With r²SCAN+rVV10, we obtain for a neutral Si atom on C's site in diamond(110) covered with H (1.07 nm² surface cell) a Bader atomic charge of Si in layer 1 of 2.92 e, a Bader charge of Si in the first subsurface layer of 3.03 e, a third-layer Si Bader charge of 3.06 e, a q_Bader(Si), fourth atomic layer of 3.07 e and a q_Bader(Si), fifth atomic layer of 3.07 e.